formula	case	theory	remark	result
the aqueous cleavage of the Ge-O bond of Ge(OGeH3)(OH)2-OGeH3 (a cluster model of GeO2) by HF with H3O⁺	3 further explicit waters, etchant at 1 mol/L, its parts already together, associative path	ωB97M-V/SMD//B3LYP-D4	this method missed its lab check	gas-phase electronic energy term in the Gibbs free energy barrier ΔG‡ at 25 °C -147.2 kJ mol⁻¹; implicit solvation contribution to the free energy barrier at 25 °C 106.7 kJ mol⁻¹; zero-point vibrational energy (ZPVE) contribution to the Gibbs energy of activation at 25 °C 9.5 kJ mol⁻¹; finite-temperature enthalpy correction to the Gibbs free energy barrier (without ZPVE) at 25 °C -1.3 kJ mol⁻¹; entropy correction (-TΔS) to the Gibbs activation energy at 25 °C 59.3 kJ mol⁻¹
H$_3$PO$_4$-facilitated water attack on cluster-modeled SiGe (SiH(GeH$_3$)(OH)-GeH$_3$) with Si-Ge bond rupture in an aqueous medium	microsolvated by 3 additional H2O, c(etchant) = 1 mol/L, direct path without an adduct	ωB97M-V/SMD//B3LYP-D4	this method missed its lab check; ωB97M-V's barriers for Ge and SiGe are far above those from measured etch rates	gas-phase electronic energy term in the Gibbs free energy barrier ΔG‡ at 25 °C 53.9 kJ mol⁻¹; implicit solvation contribution to the free energy barrier at 25 °C -19.2 kJ mol⁻¹; zero-point vibrational energy (ZPVE) contribution to the Gibbs energy of activation at 25 °C 3.8 kJ mol⁻¹; finite-temperature enthalpy correction to the Gibbs free energy barrier (without ZPVE) at 25 °C -2.9 kJ mol⁻¹; entropy correction (-TΔS) to the Gibbs activation energy at 25 °C 61.7 kJ mol⁻¹
the aqueous cleavage of the Hf-O bond of Hf(OH)F2-OHf(OH)3 (a cluster model of HfO2) by HF with H3O⁺	3 further explicit waters, etchant at 1 mol/L, its parts already together, a path on which the metal first binds the new group	ωB97M-V/SMD//B3LYP-D4	this method missed its lab check; the metal has fewer neighbors than in many solids, so may react far more easily than its film; the metal may hold too few waters; ωB97M-V's barriers on metals are below measured ones; forms with a further bridge, which can be much lower, were left out	gas-phase electronic energy term in the Gibbs free energy barrier ΔG‡ at 25 °C 63.0 kJ mol⁻¹; implicit solvation contribution to the free energy barrier at 25 °C -5.2 kJ mol⁻¹; zero-point vibrational energy (ZPVE) contribution to the Gibbs energy of activation at 25 °C -1.7 kJ mol⁻¹; finite-temperature enthalpy correction to the Gibbs free energy barrier (without ZPVE) at 25 °C -0.2 kJ mol⁻¹; entropy correction (-TΔS) to the Gibbs activation energy at 25 °C 0.9 kJ mol⁻¹
the aqueous cleavage of the Hf-O bond of Hf(OSiH3)2(OH)-OSiH3 (a cluster model of a silicate of Hf) by acid hydrolysis with H3O⁺	3 further explicit waters, etchant at 1 mol/L, hydrolysis	ωB97M-V/SMD//B3LYP-D4	this method missed its lab check; the metal has fewer neighbors than in many solids, so may react far more easily than its film; the metal may hold too few waters; ωB97M-V's barriers on metals are below measured ones; forms with a further bridge, which can be much lower, were left out	gas-phase electronic energy term in the Gibbs free energy barrier ΔG‡ at 25 °C 48.9 kJ mol⁻¹; implicit solvation contribution to the free energy barrier at 25 °C 6.0 kJ mol⁻¹; zero-point vibrational energy (ZPVE) contribution to the Gibbs energy of activation at 25 °C -6.2 kJ mol⁻¹; finite-temperature enthalpy correction to the Gibbs free energy barrier (without ZPVE) at 25 °C -1.3 kJ mol⁻¹; entropy correction (-TΔS) to the Gibbs activation energy at 25 °C 8.9 kJ mol⁻¹
the aqueous cleavage of the Ta-N bond of TaO(OH)2-NHTaO(OH)2 (a cluster model of the oxidised surface of a nitride of Ta) by OH⁻	3 further explicit waters, etchant at 1 mol/L, hydrolysis	ωB97M-V/SMD//B3LYP-D4	this method missed its lab check; the metal has fewer neighbors than in many solids, so may react far more easily than its film; the metal may hold too few waters; ωB97M-V's barriers on metals are below measured ones; forms with a further bridge, which can be much lower, were left out	gas-phase electronic energy term in the Gibbs free energy barrier ΔG‡ at 25 °C 51.3 kJ mol⁻¹; implicit solvation contribution to the free energy barrier at 25 °C -1.4 kJ mol⁻¹; zero-point vibrational energy (ZPVE) contribution to the Gibbs energy of activation at 25 °C -6.8 kJ mol⁻¹; finite-temperature enthalpy correction to the Gibbs free energy barrier (without ZPVE) at 25 °C 0.2 kJ mol⁻¹
OH⁻-induced Ge–Ge cleavage of Ge(GeH$_3$)(OH)$_2$-GeH$_3$ in water (cluster model for Ge)	no additional explicit waters, 1 M etchant, associative pathway	ωB97M-V/SMD//B3LYP-D4	this method missed its lab check; with so few waters the barrier may be far off; ωB97M-V's barriers for Ge and SiGe are far above those from measured etch rates	gas-phase electronic energy term in the Gibbs free energy barrier ΔG‡ at 25 °C 34.1 kJ mol⁻¹; implicit solvation contribution to the free energy barrier at 25 °C 28.4 kJ mol⁻¹; zero-point vibrational energy (ZPVE) contribution to the Gibbs energy of activation at 25 °C -14.9 kJ mol⁻¹; finite-temperature enthalpy correction to the Gibbs free energy barrier (without ZPVE) at 25 °C -2.0 kJ mol⁻¹; entropy correction (-TΔS) to the Gibbs activation energy at 25 °C 4.0 kJ mol⁻¹
Hf–O bond cleavage in HfF$_3$-OHf(OH)$_3$ (a cluster model of HfO$_2$) by F⁻ in aqueous solution	3 additional explicit waters, etchant concentration 1 mol/L, via initial coordination of the entering group to the metal	ωB97M-V/SMD//B3LYP-D4	this method missed its lab check; the metal has fewer neighbors than in many solids, so may react far more easily than its film; the metal may hold too few waters; ωB97M-V's barriers on metals are below measured ones; forms with a further bridge, which can be much lower, were left out	gas-phase electronic energy term in the Gibbs free energy barrier ΔG‡ at 25 °C 43.5 kJ mol⁻¹; implicit solvation contribution to the free energy barrier at 25 °C 31.6 kJ mol⁻¹; zero-point vibrational energy (ZPVE) contribution to the Gibbs energy of activation at 25 °C -2.0 kJ mol⁻¹; finite-temperature enthalpy correction to the Gibbs free energy barrier (without ZPVE) at 25 °C -0.3 kJ mol⁻¹; entropy correction (-TΔS) to the Gibbs activation energy at 25 °C -0.9 kJ mol⁻¹
acid hydrolysis of the Sc–N bond in the ScN cluster model ScCl$_2$(H$_2$O)-NHSc(OH)$_2$(H$_2$O) by aqueous H$_3$O⁺	1 M etchant, +3 explicit H2O, hydrolytic cleavage	ωB97M-V/SMD//B3LYP-D4	this method missed its lab check; the metal has fewer neighbors than in many solids, so may react far more easily than its film; the metal may hold too few waters; ωB97M-V's barriers on metals are below measured ones; forms with a further bridge, which can be much lower, were left out	gas-phase electronic energy term in the Gibbs free energy barrier ΔG‡ at 25 °C 89.6 kJ mol⁻¹; implicit solvation contribution to the free energy barrier at 25 °C -24.9 kJ mol⁻¹; zero-point vibrational energy (ZPVE) contribution to the Gibbs energy of activation at 25 °C -1.6 kJ mol⁻¹; finite-temperature enthalpy correction to the Gibbs free energy barrier (without ZPVE) at 25 °C -4.2 kJ mol⁻¹; entropy correction (-TΔS) to the Gibbs activation energy at 25 °C 8.4 kJ mol⁻¹
breaking of the Si-Ge bond in a cluster model of SiGe, Si(OH)$_3$-Ge(SiH$_3$)$_3$, on reaction with OH⁻ in the aqueous phase	3 additional explicit water molecules, 1 M etchant, associative mechanism	ωB97M-V/SMD//B3LYP-D4	this method missed its lab check; ωB97M-V's barriers for Ge and SiGe are far above those from measured etch rates	gas-phase electronic energy term in the Gibbs free energy barrier ΔG‡ at 25 °C 50.5 kJ mol⁻¹; implicit solvation contribution to the free energy barrier at 25 °C 7.5 kJ mol⁻¹; zero-point vibrational energy (ZPVE) contribution to the Gibbs energy of activation at 25 °C -3.6 kJ mol⁻¹; finite-temperature enthalpy correction to the Gibbs free energy barrier (without ZPVE) at 25 °C -1.4 kJ mol⁻¹; entropy correction (-TΔS) to the Gibbs activation energy at 25 °C 3.5 kJ mol⁻¹
cleavage of the Ti–O bond by HF in water for the Ti(OH)$_3$-OTi(OH)$_3$ cluster model of TiO$_2$	1 extra explicit water, etchant concentration 1 mol dm⁻³, route on which the metal binds the new group first	ωB97M-V/SMD//B3LYP-D4	this method missed its lab check; the metal has fewer neighbors than in many solids, so may react far more easily than its film; the metal may hold too few waters; ωB97M-V's barriers on metals are below measured ones; forms with a further bridge, which can be much lower, were left out	gas-phase electronic energy term in the Gibbs free energy barrier ΔG‡ at 25 °C 63.1 kJ mol⁻¹; implicit solvation contribution to the free energy barrier at 25 °C -23.0 kJ mol⁻¹; zero-point vibrational energy (ZPVE) contribution to the Gibbs energy of activation at 25 °C 10.9 kJ mol⁻¹; finite-temperature enthalpy correction to the Gibbs free energy barrier (without ZPVE) at 25 °C -8.2 kJ mol⁻¹; entropy correction (-TΔS) to the Gibbs activation energy at 25 °C 16.5 kJ mol⁻¹
breaking of the Sn-O bond in a cluster model of SnO$_2$, Sn(OH)$_3$-OSn(OH)$_3$, on reaction with HF$_2$⁻ in the aqueous phase	4 additional explicit waters, etchant concentration 1 mol/L, via initial coordination of the entering group to the metal	ωB97M-V/SMD//B3LYP-D4	this method missed its lab check; the metal has fewer neighbors than in many solids, so may react far more easily than its film; the metal may hold too few waters; ωB97M-V's barriers on metals are below measured ones; forms with a further bridge, which can be much lower, were left out	gas-phase electronic energy term in the Gibbs free energy barrier ΔG‡ at 25 °C 14.0 kJ mol⁻¹; implicit solvation contribution to the free energy barrier at 25 °C 40.2 kJ mol⁻¹; zero-point vibrational energy (ZPVE) contribution to the Gibbs energy of activation at 25 °C -0.3 kJ mol⁻¹; finite-temperature enthalpy correction to the Gibbs free energy barrier (without ZPVE) at 25 °C -0.1 kJ mol⁻¹; entropy correction (-TΔS) to the Gibbs activation energy at 25 °C -1.6 kJ mol⁻¹
breaking of the Ti-O bond in a cluster model of TiO$_2$, Ti(OH)$_3$-OTi(OH)$_3$, on reaction with HF$_2$⁻ in the aqueous phase	no extra explicit waters, [etchant] = 1 mol/L, route where the incoming group first coordinates the metal	ωB97M-V/SMD//B3LYP-D4	this method missed its lab check; the metal has fewer neighbors than in many solids, so may react far more easily than its film; the metal may hold too few waters; with so few waters the barrier may be far off; ωB97M-V's barriers on metals are below measured ones; forms with a further bridge, which can be much lower, were left out	gas-phase electronic energy term in the Gibbs free energy barrier ΔG‡ at 25 °C 56.2 kJ mol⁻¹; implicit solvation contribution to the free energy barrier at 25 °C -19.7 kJ mol⁻¹; zero-point vibrational energy (ZPVE) contribution to the Gibbs energy of activation at 25 °C 2.7 kJ mol⁻¹; finite-temperature enthalpy correction to the Gibbs free energy barrier (without ZPVE) at 25 °C -3.8 kJ mol⁻¹; entropy correction (-TΔS) to the Gibbs activation energy at 25 °C 9.1 kJ mol⁻¹
HF/HCl-induced Si–O scission in Si(OH)F$_2$-OSi(OH)$_3$ (a cluster mimicking SiO$_2$) in aqueous medium	extra explicit H2O: 3, etchant: 1 mol/L, preassociated, mechanism: associative	ωB97M-V/SMD//B3LYP-D4	this method missed its lab check	gas-phase electronic energy term in the Gibbs free energy barrier ΔG‡ at 25 °C -64.6 kJ mol⁻¹; implicit solvation contribution to the free energy barrier at 25 °C 27.1 kJ mol⁻¹; zero-point vibrational energy (ZPVE) contribution to the Gibbs energy of activation at 25 °C 14.7 kJ mol⁻¹; finite-temperature enthalpy correction to the Gibbs free energy barrier (without ZPVE) at 25 °C -2.4 kJ mol⁻¹; entropy correction (-TΔS) to the Gibbs activation energy at 25 °C 61.6 kJ mol⁻¹
the aqueous cleavage of the Si-Ge bond of SiH2(GeH3)-GeH3 (a cluster model of SiGe) by OH⁻	6 further explicit waters, etchant at 1 mol/L, associative path	ωB97M-V/SMD//B3LYP-D4	this method missed its lab check; ωB97M-V's barriers for Ge and SiGe are far above those from measured etch rates	gas-phase electronic energy term in the Gibbs free energy barrier ΔG‡ at 25 °C -56.3 kJ mol⁻¹; implicit solvation contribution to the free energy barrier at 25 °C 51.3 kJ mol⁻¹; zero-point vibrational energy (ZPVE) contribution to the Gibbs energy of activation at 25 °C 8.9 kJ mol⁻¹; finite-temperature enthalpy correction to the Gibbs free energy barrier (without ZPVE) at 25 °C 2.3 kJ mol⁻¹; entropy correction (-TΔS) to the Gibbs activation energy at 25 °C 48.4 kJ mol⁻¹
reaction of H$_3$PO$_4$ with the hafnium silicate model compound Hf(OSiH$_3$)$_2$(OH)-OSiH$_3$ to break the Hf–O bond under aqueous conditions	3 additional explicit waters, etchant concentration 1 mol/L, via initial coordination of the entering group to the metal	ωB97M-V/SMD//B3LYP-D4	this method missed its lab check; the metal has fewer neighbors than in many solids, so may react far more easily than its film; the metal may hold too few waters; ωB97M-V's barriers on metals are below measured ones; forms with a further bridge, which can be much lower, were left out	gas-phase electronic energy term in the Gibbs free energy barrier ΔG‡ at 25 °C 65.3 kJ mol⁻¹; implicit solvation contribution to the free energy barrier at 25 °C -14.9 kJ mol⁻¹; zero-point vibrational energy (ZPVE) contribution to the Gibbs energy of activation at 25 °C 3.8 kJ mol⁻¹; finite-temperature enthalpy correction to the Gibbs free energy barrier (without ZPVE) at 25 °C -3.7 kJ mol⁻¹; entropy correction (-TΔS) to the Gibbs activation energy at 25 °C 6.5 kJ mol⁻¹
the aqueous cleavage of the Si-N bond of Si(NH2)(OH)2-NH2 (a cluster model of silicon nitride) by two HF	3 further explicit waters, etchant at 1 mol/L, its parts already together, associative path	ωB97M-V/SMD//B3LYP-D4	this method missed its lab check; ωB97M-V's Si-N barriers are far below those from measured etch rates	gas-phase electronic energy term in the Gibbs free energy barrier ΔG‡ at 25 °C 16.9 kJ mol⁻¹; implicit solvation contribution to the free energy barrier at 25 °C 35.1 kJ mol⁻¹; zero-point vibrational energy (ZPVE) contribution to the Gibbs energy of activation at 25 °C -9.7 kJ mol⁻¹; finite-temperature enthalpy correction to the Gibbs free energy barrier (without ZPVE) at 25 °C 2.2 kJ mol⁻¹; entropy correction (-TΔS) to the Gibbs activation energy at 25 °C -4.6 kJ mol⁻¹
HF-induced Si–H bond breaking in the silicon model cluster SiH(SiH$_3$)$_2$–H in water	2 additional explicit water molecules, 1 M etchant, associative mechanism	ωB97M-V/SMD//B3LYP-D4	this method missed its lab check	gas-phase electronic energy term in the Gibbs free energy barrier ΔG‡ at 25 °C 129.0 kJ mol⁻¹; implicit solvation contribution to the free energy barrier at 25 °C -68.4 kJ mol⁻¹; zero-point vibrational energy (ZPVE) contribution to the Gibbs energy of activation at 25 °C 5.0 kJ mol⁻¹; finite-temperature enthalpy correction to the Gibbs free energy barrier (without ZPVE) at 25 °C -1.2 kJ mol⁻¹; entropy correction (-TΔS) to the Gibbs activation energy at 25 °C 50.3 kJ mol⁻¹
aqueous-phase Si–Ge bond scission by HF + H$_3$O⁺ in the SiGe model cluster SiH(OH)$_2$-GeH$_3$	extra explicit H2O: 3, etchant: 1 mol/L, preassociated, mechanism: associative	ωB97M-V/SMD//B3LYP-D4	this method missed its lab check; ωB97M-V's barriers for Ge and SiGe are far above those from measured etch rates	gas-phase electronic energy term in the Gibbs free energy barrier ΔG‡ at 25 °C 104.9 kJ mol⁻¹; implicit solvation contribution to the free energy barrier at 25 °C -96.9 kJ mol⁻¹; zero-point vibrational energy (ZPVE) contribution to the Gibbs energy of activation at 25 °C 13.7 kJ mol⁻¹; finite-temperature enthalpy correction to the Gibbs free energy barrier (without ZPVE) at 25 °C -0.1 kJ mol⁻¹; entropy correction (-TΔS) to the Gibbs activation energy at 25 °C 52.2 kJ mol⁻¹